DFT results

Calculations on an N atom (bonded to 3 C; one of 2 alike) of intact adsorbed 1,3-dimethylimidazol-2-ylidene on amorphous SiO2 with 4.1 F atoms/nm² (surface coverage 0.69 nm⁻²) with r²SCAN ΔSCF on r²SCAN+rVV10 geometries (remark: not checked against measurements; one small patch, and a learned potential made the glass; the surface is metastable, as it has a lower form) yield a N 1s CLS relative to N with 3 C neighbors in the gaseous NHC IMe of 1.48 eV, an initial-state part of the N 1s shift (relative to N bonded to 3 C in gaseous IMe) of 2.32 eV and a final-state (screening) part of the N 1s shift (relative to N bonded to 3 C in gaseous IMe) of -0.84 eV.
With RPBE ΔSCF on r²SCAN+rVV10 geometries, we obtain for an N atom (in C8H24N4Ta; bonded to 2 C and Ta; N-C 1.45 to 1.46 Å, N-Ta 2.01 Å) of reacted Ta(NMe2)5 (split into C8H24N4Ta (on Al and Ru), C2H5N (on Al and Ru) and H (on Ru)) on clean (110)-oriented RuAl surface (surface coverage 1.00 nm⁻²) (remark: not checked against measurements; other products may be lower) a core-level N 1s binding-energy shift (relative to N bonded to 2 C and Ta in gaseous Ta(NMe2)5, a mean over 5 such atoms, after adding the adsorbate-free surface's work function) of 0.13 eV.